{"compound": "monoclinic Sn3KCl7", "space_group": "#12", "method": "r²SCAN+rVV10", "conduction-band density-of-states effective mass [mₑ]": 1.0, "effective density of states in the conduction band at 300 K [per cm³]": 2.6e+19, "energy distance from the lowest conduction band to the next [eV]": 0.70, "effective mass of holes [mₑ]": 1.5, "DOS effective mass m*_DOS (holes) [mₑ]": 2.5, "NV (300 K) [per cm³]": 1e+20}
{"compound": "orthorhombic SnTeO4", "space_group": "#30", "method": "r²SCAN", "conduction-band density-of-states effective mass [mₑ]": 0.41, "effective density of states in the conduction band at 300 K [per cm³]": 6.6e+18, "energy distance from the lowest conduction band to the next [eV]": 1.07, "effective mass of holes [mₑ]": 1.4, "DOS effective mass m*_DOS (holes) [mₑ]": 1.9, "NV (300 K) [per cm³]": 6.5e+19}